Calculated properties

formula  case  theory  result
gaseous Ge(SH)⁺  singlet, cation of: (sulfanyl)germanium  ωB97X-D3(BJ)  zero-point vibrational energy 0.230 eV
gaseous Si(OH)2⁺  doublet, cation of: dihydroxosilicon  ωB97X-D3(BJ)  zero-point vibrational energy 0.753 eV; lowest harmonic vibrational wavenumber 310 cm⁻¹; largest harmonic wavenumber 3834 cm⁻¹
gaseous GeH2(OMe)⁺  singlet, cation of: dihydrido(methoxo)germanium  ωB97X-D3(BJ)  zero-point vibrational energy 1.577 eV; lowest harmonic vibrational wavenumber 123 cm⁻¹; largest harmonic wavenumber 3206 cm⁻¹
gaseous GaHCl  name: chlorohydridogallium  ωB97X-D3(BJ)  zero-point vibrational energy 0.171 eV
gaseous V(OMe)⁺  quartet, cation of: methoxovanadium  ωB97X-D3(BJ)  zero-point vibrational energy 1.120 eV; lowest harmonic vibrational wavenumber 62 cm⁻¹; largest harmonic wavenumber 3179 cm⁻¹
gaseous CdBr⁺  singlet, cation of: cadmium monobromide  ωB97X-D3(BJ)  zero-point vibrational energy 0.018 eV; vibrational wavenumber in the harmonic approximation 292 cm⁻¹
gaseous SnF4(NMe3)  name: tetrafluoro(trimethylamine)tin  ωB97X-D3(BJ)  zero-point vibrational energy 3.631 eV
gaseous SH(NEtMe)⁺  doublet, cation of: (ethylmethylamido)hydridosulfur  ωB97X-D3(BJ)  zero-point vibrational energy 3.299 eV
gaseous Zn(CH2SiMe3)Cl  name: chloro(trimethylsilylmethyl)zinc  ωB97X-D3(BJ)  zero-point vibrational energy 3.796 eV
gaseous NiI2  name: nickel diiodide  ωB97X-D3(BJ)  zero-point vibrational energy 0.039 eV
gaseous HSCH2CH2SH  name: 1,2-ethanedithiol  ωB97X-D3(BJ)  zero-point vibrational energy 2.073 eV
gaseous TaI5⁺  doublet, rearranged, cation of: tantalum pentaiodide  ωB97X-D3(BJ)  zero-point vibrational energy 0.097 eV; largest harmonic wavenumber 267 cm⁻¹
gaseous Ni(CO)(PH3)  name: carbonyl(phosphine)nickel  ωB97X-D3(BJ)  zero-point vibrational energy 0.950 eV; lowest harmonic vibrational wavenumber 25 cm⁻¹; largest harmonic wavenumber 2495 cm⁻¹
gaseous RhMe(CO)4  name: tetracarbonyl(methyl)rhodium  ωB97X-D3(BJ)  zero-point vibrational energy 1.889 eV
gaseous OsO2  name: osmium dioxide  ωB97X-D3(BJ)  zero-point vibrational energy 0.144 eV
gaseous Sn(OH)(dmamp)⁺  doublet, cation of: (1-dimethylamino-2-methyl-2-propoxo)(hydroxo)tin  ωB97X-D3(BJ)  zero-point vibrational energy 5.865 eV